DFT results

Ag2GeSeS2 (space group Cmc21), (100) surface | HSE06, as a correction to r2SCAN+rVV10 | ionisation energy calculated with HSE06: 6.00 eV | hybrid-functional (HSE06) electron affinity at the most stable facet: 4.41 eV
LiSrAlF6 (space group P-31c) | r2SCAN meta-GGA | heat of formation: -3.87 eV/atom